Calculated properties

| Compound | System | Method | Remark | Bader charge on Ru in the ground state [e] | Q_Bader of Ru (final state, incl. core-hole charge) [e] |
|---|---|---|---|---|---|
| bare (110) face of RuAl | surface Ru atom (bonded to 6 Al and 4 Ru, and to N of the adsorbate; 0.2 Å above the adsorbate-free surface's top heavy atom) beside reacted SiH(NMe2)3 (split into C6H18N3Si (on Ru) and H (on Ru)), adsorption density 1.00 nm⁻² | r²SCAN on r²SCAN+rVV10 geometries | other products may be lower | -1.44 | -1.31 |
| Ru(0001) with a quarter monolayer of atomic oxygen adsorbed at hcp hollows in a (2×2) arrangement | surface Ru atom (bonded to O and 9 Ru, and to Sn of the adsorbate; 1.1 Å below the adsorbate-free surface's top heavy atom) beside intact adsorbed Sn(NMe2)4, adsorption density 0.99 nm⁻² | r²SCAN on r²SCAN+rVV10 geometries | at best metastable, as a reacted form is lower; a bond of the surface opens | 0.13 | -0.16 |